{"formula": "tetragonal Mg2HgZnS4", "sg": "I-42m, No. 121", "case": "carriers: electrons", "xc": "a thermal average over PBEsol's bands (fitted to HSE06's)", "m*_cond (electrons, HSE06 bands) [m₀]": 0.238}
{"formula": "tetragonal Cd4BeTe5", "sg": "I-4, No. 82", "case": "carriers: electrons", "xc": "a thermal average over PBEsol's bands (fitted to HSE06's, with spin-orbit coupling)", "m*_cond (electrons, HSE06 bands) [m₀]": 0.130}